Simulation summary

| Crystal | System | Theory | Remark | low-frequency dielectric constant for E ⊥ c, clamped cell | Static dielectric constant along c at fixed strain |
|---|---|---|---|---|---|
| Mg and Ti co-doped wurtzite GaN (4.17% and 4.17% of cation sites, respectively) | stress-free, one quasi-random Ga44Mg2Ti2N48 cell | DFT (LDA) | not checked against measurements | 10.06 | 11.25 |
| Zn and Zr co-doped wurtzite GaN (25% and 25% of cation sites, respectively) | stress-free, one quasi-random Ga24Zn12Zr12N48 cell | DFT (r2SCAN) | not checked against measurements | 12.08 | 20.12 |
| wurtzite GaN alloyed with Gd at 33.3% of the cation sites | (0001) film at -3% biaxial strain, one quasi-random Ga32Gd16N48 cell | DFT (PBEsol) | not checked against measurements | 12.73 | 14.31 |
| wurtzite AlN with Be on 12.5% of the cation sites and Zr on 12.5% of the cation sites | stress-free, one quasi-random Al36Be6Zr6N48 cell | DFT (PBEsol) | linear only in small fields | 10.26 | 16.26 |
| Be and Sn co-doped wurtzite AlN (8.33% and 8.33% of cation sites, respectively) | stress-free, one quasi-random Al40Be4Sn4N48 cell | hybrid DFT (HSE06) | - | 8.51 | 10.23 |
| wurtzite GaN alloyed with Y at 8.33% of the cation sites | (0001) film at -1% biaxial strain, one quasi-random Ga44Y4N48 cell | DFT (LDA) | not checked against measurements | 10.08 | 11.52 |
| wurtzite GaN with Ca on 16.7% of the cation sites and Hf on 16.7% of the cation sites | stress-free, one quasi-random Ga32Ca8Hf8N48 cell | DFT (LDA) | not checked against measurements | 11.35 | 13.70 |
| wurtzite GaN:Ti with 12.5% cation-site substitution and 4.17% of cation sites vacant for charge compensation | stress-free, one quasi-random Ga40Ti6N48 cell | DFT (r2SCAN) | not checked against measurements | 10.37 | 11.54 |